Computed values

formula	symmetry	case	method	result	expt.
Nd2N	R-3m	(10-14) face	r²SCAN+rVV10	surface energy 1.02 J/m2	-
Ga4Sc4O11	P1	-	strained cells' stresses (r²SCAN)	longitudinal modulus, as AMSET was given it 231 GPa	-
Ca2La2In2N	I41/amd	(001) surface	DFT (r2SCAN)	work function 3.02 eV	-
MoTaSe4	P-6m2	-	r²SCAN, for the best-conducting or the mean polarisation	photon energy at which transitions between bands give an ε2 of 1 for the best-conducting or the mean polarisation 0.78 eV; energy of the lowest plasmon for the best-conducting or the mean polarisation 0.60 eV	-
TiMnBa2O5	Ima2	-	HSE06, on the structure from r²SCAN+U	electronic permittivity 4.80	-
BiLaBa	I4/mmm	-	DFT (PBEsol)	net magnetic moment 0.00 μB/atom	-
TaHfN	P3m1	(01-11) face	DFT (r2SCAN)	surface energy 2.13 J/m2	-
infinite-layer barium cuprate	-	-	r²SCAN+U	formation energy -1.85 eV/atom	-
ScCuBaS3	Cmcm	-	DFT (r2SCAN)	lattice thermal conductivity along a at 300 K by the Boltzmann equation in r2SCAN 4.32 W/(m K); lattice thermal conductivity along b at 300 K by the Boltzmann equation in r2SCAN 2.37 W/(m K); lattice thermal conductivity along c at 300 K by the Boltzmann equation in r2SCAN 2.77 W/(m K); free path beyond which half of the heat is carried at 300 K by the Boltzmann equation in r2SCAN 17.1 nm; mean lattice thermal conductivity with one isotope of each element at 300 K by the Boltzmann equation in r2SCAN 3.18 W/(m K); share of the heat-carrying phonons' scattering that is by four-phonon collisions at 300 K by the Boltzmann equation in r2SCAN 8.7 %	-
GdCrO3	Pnma	-	PBEsol, on the structure from r²SCAN	electronic permittivity in PBEsol 7.28	-
Zn2CdMg2S5	Cmc21	(100) face	DFT (r2SCAN)	surface energy 0.48 J/m2	-
ULi2Cl6	P-31m	(0001) face	DFT (r2SCAN)	ionization energy 6.68 eV	-
NiCu2SiO5	C2/m	temperature: 300, grain: 1	r²SCAN+U	share of the heat-carrying phonons' scattering that is by four-phonon collisions at 300 K by the Boltzmann equation in r2SCAN+U 11.0 %; free path beyond which half of the heat is carried at 300 K by the Boltzmann equation in r2SCAN+U 70.4 nm	-
SnS2 (tin disulfide)	P42/nmc	-	PBEsol, with HSE06's band energies	weighted hole mobility, the mobility times the density-of-states mass to the power 3/2 85 cm²/(V s); hole mobility in the basal plane, where the crystal is tetragonal, trigonal or hexagonal 6 cm²/(V s)	-
BaIn2Sb4	Pnma	-	hybrid DFT (HSE06)	theoretical band gap 0.56 eV	band gap = 0.1 eV (approximate)
Ti3Sn	Cmcm	-	DFT (PBEsol)	net magnetic moment 0.00 μB/atom	-
Al2Ti4CO	P-3m1	-	linear response in r²SCAN	electron-phonon coupling λ 0.36	-
Ta6Nb3Te2S3	P21/m	-	r²SCAN+rVV10	shear modulus 63 GPa; Young's modulus 159 GPa	-
SnAlPd4Mn2	R-3m	-	DFT (r2SCAN)	net magnetic moment 1.11 μB/atom	-
AuCaP	P63/mmc	(10-12) face	DFT (PBEsol)	work function 3.60 eV	-
ordered Ag2Te0.5S2.5	I4/m	-	r²SCAN+rVV10	density 6.26 g/cm³; energy above competing phases 32 meV/atom; cohesive energy 3.12 eV/atom; states at Fermi level 0.42 per eV per atom	-
RhGdTe	F-43m	(100) face	DFT (r2SCAN)	surface energy 0.98 J/m2	-
Al2SnTe	I-42d	-	DFT (r2SCAN)	density 4.11 g/cm³; energy above competing phases 78 meV/atom; cohesive energy 3.34 eV/atom	-
BiLi5S4	P2/m	temperature: 900, bands: hse06, carriers: electrons, doping: 19	AMSET without the carriers' screening of phonons (r²SCAN's bands fitted to HSE06's, with spin-orbit coupling)	Seebeck coefficient with 10¹⁹ electrons per cm³ at 900 K by AMSET -475 μV/K; peak power factor with electrons at 900 K by AMSET 2.4 μW/(cm K²); peak power factor with electrons at 900 K by AMSET along the best axis 5.9 μW/(cm K²); ratio of the best axis's peak power factor with electrons at 900 K by AMSET to the worst axis's at that doping 13.7; peak figure of merit with electrons at 900 K for an assumed lattice 0.20	-